DFT results

## LaAlO3 (100) (Pm-3m) covered by ZrIr3 (100) (Pm-3m), coincidence cell 3
r2SCAN+rVV10 results
shortest distance across: 2.18 Å
interface dipole: 2.66 eV

## Tl(0001) on NaCl(110) (rock salt structure)
r2SCAN+rVV10 results
remark: this method failed a lab check: a work of adhesion's change between two substrates
work of separation: 0.300 J/m²
work of adhesion (at most twice the metal's surface energy): 0.296 J/m²
contact angle: 112 degrees

## Si (111) (Fd-3m) covered by Nd2O2Se (0001) (P-3m1), coincidence cell 2
r2SCAN+rVV10 results
shortest distance across: 1.69 Å

## Pm-3m SrHg(100) on Fm-3m TiC(100)
r2SCAN+rVV10 results
work of separation: 1.41 J/m²
shortest distance across: 2.74 Å
contact potential: -1.69 eV

## I41/amd Sn(100) on Pnnm CuSe2(010)
r2SCAN+rVV10 results
work of separation: 0.710 J/m²
shortest distance across: 2.76 Å
contact potential: -1.15 eV

## Ta3N5 (001) (Cmcm) covered by Sr2B2O5 (101) (P21/c)
r2SCAN+rVV10 results
work of separation: 1.76 J/m²
shortest distance across: 2.11 Å
interface dipole: -3.22 eV

## In contact on Ga2AsSb (001)
r2SCAN with HSE06 band edges results
remark: this method failed a lab check: a barrier's change between two contacts on one III–V crystal; this method failed a lab check: a barrier's change between two nitrides or other such compounds on Si or Ge
electron barrier: 0.274 eV
hole barrier: 0.138 eV

## I-43m Li3NbO4(110) on P21/c Pb2O3(10-1)
r2SCAN+rVV10 with HSE06 band edges results
valence offset (film less substrate): -1.10 eV
conduction offset (film less substrate): 2.39 eV

## TiO2 (101) (P42/mnm) covered by Li2CN2 (101) (I4/mmm)
r2SCAN+rVV10 results
work of separation: 0.939 J/m²
shortest distance across: 1.86 Å
interface dipole: -1.62 eV

## ZrSiO4 (110) (I41/amd)/CaSe (100) (Fm-3m) heterojunction
r2SCAN+rVV10 with HSE06 band edges results
valence offset (film less substrate): -3.73 eV
conduction offset (film less substrate): -0.0861 eV

## ScPtSb (110) (F-43m) covered by HfMo2 (110) (Fd-3m)
r2SCAN+rVV10 results
remark: this method failed a lab check: work of separation
work of separation: 3.24 J/m²

## interface of Hg0.25Mg0.75S0.875Te0.125 with GaAs1−xSbx (x = 0.5), pseudomorphic on InP(110)
HSE06 + SOC results
hole barrier from the first layer into the second: -1.51 eV
calculated first layer's gap: 2.18 eV
calculated second layer's gap: 0.726 eV

## P63/mmc Ti(0001) on Fm-3m Cu(111)
r2SCAN+rVV10 results
work of separation: 4.08 J/m²
shortest distance across: 2.43 Å
contact potential: -0.217 eV

## AlScCO (R-3m)
DFT-r2SCAN results
energy of formation: -1.92 eV per atom

## Ba2ZrS4 (001) (I4/mmm) covered by KF (100) (Fm-3m)
r2SCAN+rVV10 results
work of separation: 0.359 J/m²
shortest distance across: 2.65 Å
interface dipole: -1.53 eV

## Ba2PdF6 (100) (Cmce) covered by InGaSb2 (001) (P-4m2) [zincblende (100)]
r2SCAN+rVV10 results
work of separation: 1.08 J/m²
shortest distance across: 1.95 Å
interface dipole: -0.485 eV

## Ag (110) (Fm-3m)/CsBr (110) (Pm-3m) interface
r2SCAN+rVV10 with HSE06 band edges results
remark: this method failed a lab check: a barrier's change between two metals on one substrate
electron barrier: 2.37 eV
hole barrier: 3.20 eV

## P-3m1 La2O2S(0001) on Fm-3m K2SiF6(111)
r2SCAN+rVV10 with HSE06 band edges results
valence offset (film less substrate): 4.83 eV
conduction offset (film less substrate): -1.29 eV

## (10-10) Sn3GaZr5 surface (P63/mcm)
DFT-r2SCAN results
surface energy: 1.45 J/m²

## P63/mmc Co(0001) on R-3 MgPSe3(0001)
r2SCAN+rVV10 results
remark: this method failed a lab check: work of separation
work of separation: 1.17 J/m²

## AgGaS2 (110) (I-42d) covered by YSi2 (10-10) (P6/mmm), coincidence cell 3
r2SCAN+rVV10 results
shortest distance across: 2.18 Å
interface dipole: -0.545 eV

## MgO (100) (Fm-3m) covered by Ag2SO4 (111) (Fddd)
r2SCAN+rVV10 results
work of separation: 0.713 J/m²
shortest distance across: 2.13 Å
interface dipole: 0.373 eV

## Fm-3m LaS(100) on P63/mmc Ti3Al(0001)
r2SCAN+rVV10 results
work of separation: 1.85 J/m²
shortest distance across: 2.53 Å
contact potential: -2.38 eV

## P63/mmc TaS2(0001) on P4/nmm SmSF(001)
r2SCAN+rVV10 results
shortest distance across: 3.39 Å
interface dipole: 0.0311 eV